At the transition-state theory on rev-vdW-DF2//r2SCAN+rVV10 (no better than guessing on published processes) level, the initial uptake of tetrakis(tert-butoxo)hafnium after the inhibitor trimethoxy(propyl)silane (100 Pa; a layer with a one-molecule gap in each cell wherever it stays) on bare W(110) versus amorphous Si3N4 with 4.3 NH2 and 4.3 NH per nm² (precursor at 10 Pa) (remark: this method missed its lab check on sticking probabilities; first steps on ideal surfaces, not a film's selectivity; one patch of a glass that a learned potential made; the slab has a lower form; this approach missed its lab check on selectivity) shows a log10 of the ratio of the uptake rate on W(110) to that on Si3N4 at 150 °C of -1.7.